Compound	Symmetry	Case	Functional	Remark	Electron affinity [eV]	experimental value
Al₂NP (112̄0) surface	#156	5.2 Å film	PBE	-	3.97	-
ordered Cd₀.₅Zn₀.₅Te (112̄0) surface	#156	4.4 Å film	PBE0@PBE	-	2.60	-
zircon-type YPO₄ (1 1 0) surface	-	9.7 Å film	r2SCAN	-	2.22	-
CrCl₃	-	2D slab	PBEsol	-	4.70	-
InBi	-	(110)-oriented slab, about 10 Å thick	PBE	-	3.98	-
ordered AlP₀.₆As₀.₄ (1 0 0) surface	#44	3.9 Å film	PBE+D3(BJ)	-	3.58	-
2H-SnS₂	-	2D slab, 5 layers	vdW-DF-cx	-	5.36	SnS2 (P-3m1): electron affinity 4.2 eV
NbNO (1 1 0) surface	#109	7.0 Å film	HSE06@PBE	-	3.81	-
antifluorite Mg₂Sn (1 1 1) surface	#225	7.8 Å film	PBEsol+D3(BJ)	-	3.11	-
MgCd₄S₄Te (1 0 0) surface	#119	8.6 Å film	WC	-	3.94	-
Hg₃AsSe₃SI	#186	2D slab, 1 layer	HSE06@PBE	doubtful	3.57	-
Sc₂O₃ (0001) surface	#164	16.6 Å film	PBE	-	3.14	-
PbCdTe₂ (101̄0) surface	#166	7.8 Å film	HSE06	-	3.94	-
BAs	#194	2D slab, 2 layers	HSE06	-	4.61	-
rocksalt KCl (0 0 1) surface	#225	9.4 Å film	HSE06	-	1.01	KCl (Fm-3m): electron affinity 0.4 eV
4H-CdI₂	#186	2D slab, 2 layers	r2SCAN+rVV10	-	3.86	-
Ge₂Si (1 0 0) surface	#31	3.9 Å film, hydrogen-capped	LDA	-	3.04	-
CSi₃ (112̄0) surface	#156	8.4 Å film	PBEsol	-	4.58	-
ScAlO₃ (112̄0) surface	#161	10.2 Å film	PBEsol	-	2.83	-
Hf₂N₂O (1 0 0) surface	#12	11.1 Å film	r2SCAN	-	2.66	-
KNO₃ (112̄0) surface	#160	5.5 Å film	r2SCAN	-	2.54	-
ScZnAlO₄ (112̄0) surface	#160	4.8 Å film	PBEsol	-	2.88	-
YSc₂N₃ (0 1 0) surface	#71	9.3 Å film	PBEsol	-	3.31	-
MoSSe	#164	2D slab, 1 layer	HSE06@PBE	doubtful	3.15	-